Simulation summary

| Compound | Space group | Method | Remark | Fermi surface area summed over both spins [Å⁻²] | Mean Fermi velocity [×10⁵ m/s] | Density of states at the Fermi level [states/(eV atom)] |
|---|---|---|---|---|---|---|
| HfOsGe | P-62m | r²SCAN + SOC | not checked against measurements; the lattice has imaginary phonons at 295 K in one or more functionals | 18.9 | 5.33 | 0.432 |